DFT results

crystal  symmetry  method  m$_{e}$* [m_0]
Co(CH$_{4}$N$_{2}$S)$_{2}$(SCN)$_{2}$  P$\bar{1}$  r2SCAN+rVV10  31.00